DFT results

According to PBEsol (partly with r2SCAN force constants) + T-matrix and Boltzmann transport, substitutional Ba on the C site (Ba_{C}) in 3C-silicon carbide (charge +4, no free-carrier scattering, 1e20 defects/cm³) (remark: the same calculation in r2SCAN missed its lab check on dopants that give free carriers; the defect's scattering is probably a little low; from a small supercell, whose images affect the defect strongly) has an average inverse phonon lifetime due to defects at 2 THz of 1400 ns⁻¹, an average inverse phonon lifetime due to defects at 3 THz of 14 ns⁻¹, an average inverse phonon lifetime due to defects at 4 THz of 18 ns⁻¹, an average inverse phonon lifetime due to defects at 6 THz of 56 ns⁻¹, an average inverse phonon lifetime due to defects at 8 THz of 190 ns⁻¹ and an average inverse phonon lifetime due to defects at 12 THz of 200 ns⁻¹. According to PBEsol (partly with r2SCAN force constants) + T-matrix and Boltzmann transport, substitutional Sb on the Ga site (Sb_{Ga}) in alpha-gallium oxide (charge +2, no free-carrier scattering, 1e20 defects/cm³) (remark: the same calculation in r2SCAN missed its lab check on dopants that give free carriers; the defect's scattering is probably a little low) has an average inverse phonon lifetime due to defects at 1.5 THz of 0.61 ns⁻¹, an average inverse phonon lifetime due to defects at 2 THz of 2.3 ns⁻¹, an average inverse phonon lifetime due to defects at 3 THz of 27 ns⁻¹, an average inverse phonon lifetime due to defects at 4 THz of 58 ns⁻¹, an average inverse phonon lifetime due to defects at 6 THz of 53 ns⁻¹ and an average inverse phonon lifetime due to defects at 8 THz of 110 ns⁻¹.